Simulation summary

Task: estimate the HSE06 hybrid DFT result for Li₂Ag₂SO (space group Immm) (remark: doubtful: it includes the strain energy of another functional's geometry).
Answer: energy of mixing from LiAgO and LiAgS in the I4/mmm structure 18.16 meV/atom